Computed values

CHGNet 0.3.0 (machine-learned potential) predicts that AlN (F-43m) (-3% uniaxial strain along [110], other dimensions held) has an energy relative to the unstrained structure of 10.10 meV atom⁻¹ and a longitudinal stress in uniaxial tension (+) or compression (−) of -9.747 GPa.